Calculated properties

sapphire (Al2O3), N at the O position paired with a missing O atom, charge 0, spin 1/2, about C1 symmetry, nucleus: O with 4 Al at 1.85 to 1.98 Å, 1.85 Å from the atom with the most spin by PBEsol on HSE06 geometries -> ¹⁷O Fermi contact term -14.5 MHz, b(¹⁷O) in A∥ = a + 2b -3.03 MHz, C_Q(¹⁷O) 2.13 MHz, site spin magnetisation (Voronoi-cell integration) 0.023 electrons